* InAl2P3 [Cc], (010) surface, 5.9 Å film: HSE06 hybrid DFT VBM depth below vacuum 5.89 eV
* Cu<sub>8</sub>GaAl<sub>2</sub> intermetallic [P-1, No. 2], (100)-oriented surface, 7.1 Å thick: DFT (PBEsol) work function 4.39 eV
* ordered Ti<sub>4</sub>Al<sub>0.5</sub>Ga<sub>2.5</sub> [C2/m, No. 12]: DFT (PBEsol) compression modulus 130 GPa
* Pb4Sn3Se2Te5 [Cm], neutral Te vacancy (site 5 of 5), 42-atom cell, from the pure elements: PET-OMat-S (machine-learned potential) E<sub>form</sub> 1.88 eV
* RuAl<sub>2</sub> intermetallic [Fddd, No. 70], point defect Ag<sub>Al</sub>, 1 out of 16: r2SCAN meta-GGA ΔE<sub>sub</sub> 2.87 eV
* YSc2PtGa3Ge2 [Amm2], (010) surface, 5.9 Å film: DFT (PBEsol) E<sub>surf</sub> 1.20 J/m²
* lithium hexachloroiridate(IV) [R-3, No. 148]: HSE06 hybrid DFT (remark: doubtful) computed electronic band gap 0.91 eV
* BaSr3Pd [I4mm], neutral Ba interstitial, 25-atom cell: HSE06 hybrid DFT density of states within about 0.4 eV of the Fermi energy 0.716 states/eV per atom
* Sr<sub>2</sub>ZnPBi [P-1, No. 2], point defect Ge<sub>Bi</sub>, 1 out of 6: r2SCAN meta-GGA a-axis length 4.415 Å, lattice constant b 7.664 Å, cell parameter along the c axis 9.495 Å, doped-site bond distance d<sub>avg</sub>, averaged over the 2 nearest neighbours 2.461 Å, relative change in mean atomic volume -1.460 %
* barium strontium rhodium germanide (BaSrRhGe) [R3m, No. 160], point defect Mg<sub>Sr</sub>, 1 out of 7: SG4 density of states within about 0.4 eV of the Fermi energy 0.889 states/eV per atom
* NiCu<sub>5</sub> intermetallic [P-3m1, No. 164], (10-10)-oriented surface, 4.3 Å thick: r2SCAN+rVV10 (remark: doubtful: it includes the strain energy of another functional's geometry) E<sub>surf</sub> 2.20 J/m²
* chalcopyrite magnesium germanium phosphide, point defect Pt<sub>Mg</sub>, 1 out of 8: r2SCAN meta-GGA computed largest energy gap near the Fermi level 0.641 eV, computed electronic gap between occupied and empty levels 0.333 eV; vs measured: undoped MgGeP2 (sphalerite, F-43m): band gap 2.0 eV
* Zn2VO4 [C2/m], (100) surface, 15.2 Å film: HSE06 hybrid DFT (remark: doubtful: it includes the strain energy of another functional's geometry) E<sub>surf</sub> 0.52 J/m²
* Ba2SrCa [P4mm], neutral Ba interstitial, 32-atom cell, from the pure elements: DFT-LDA (remark: doubtful: it includes the strain energy of another functional's geometry) E<sub>form</sub> 1.53 eV
* CaRuP [P4/nmm], (100) surface, 12.1 Å film: r2SCAN meta-GGA E<sub>surf</sub> 1.24 J/m²
* La<sub>6</sub>As<sub>3</sub>TeSe<sub>2</sub> [P-1, No. 2], point defect v<sub>As</sub><sup>×</sup> (site 2 of 2), 36-site supercell: r2SCAN meta-GGA average outward displacement of the defect's nearest neighbors 0.082 Å, maximum displacement of a host atom from its unrelaxed position 0.109 Å
* Ba4Zn3 [R-3m]: r2SCAN+D3(BJ)-ATM+SOC density of states within about 0.4 eV of the Fermi energy 1.000 states/eV per atom
* Ba<sub>2</sub>Au<sub>5</sub>Ga intermetallic [I4mm, No. 107], (100)-oriented surface, 13.0 Å thick: DFT (PBEsol) (remark: doubtful: the cells may differ in a second way, such as a distortion that only some of them made, so their differences needn't come from the stated change) density of states within about 0.2 eV of the Fermi energy 0.438 states/eV per atom
* La<sub>3</sub>Pd<sub>2</sub>CuAl<sub>3</sub> intermetallic [P31m, No. 157], point defect Zr<sub>La</sub>, 1 out of 9: optB88-vdW density of states within about 0.4 eV of the Fermi energy 0.562 states/eV per atom
* Ta<sub>2</sub>NbRu<sub>2</sub>Cu intermetallic [P4mm, No. 99], (110)-oriented surface, 8.5 Å thick: r2SCAN+SOC density of states within about 0.2 eV of the Fermi energy 0.623 states/eV per atom
* ordered W<sub>0.5</sub>Mo<sub>0.5</sub>Ge<sub>0.5</sub>Si<sub>1.5</sub> [P4/mmm, No. 123], point defect Fe<sub>W</sub> (next to 2 Ge and 8 Si), 1 out of 8: r2SCAN meta-GGA ΔE<sub>sub</sub> 1.34 eV
* scandium cobalt indium germanide (Sc<sub>3</sub>CoIn<sub>3</sub>Ge<sub>2</sub>) [P31m, No. 157]: DFT-LDA density of states within about 0.4 eV of the Fermi energy 0.470 states/eV per atom
* CsH<sub>2</sub>N [P2<sub>1</sub>/m, No. 11], (010)-oriented surface, 10.4 Å thick: HSE06 hybrid DFT E<sub>surf</sub> 0.12 J/m²
* MnFeAl<sub>12</sub> intermetallic [Amm2, No. 38], point defect H<sub>i</sub><sup>×</sup>, 28-site supercell: r2SCAN meta-GGA maximum displacement of a host atom from its unrelaxed position 0.133 Å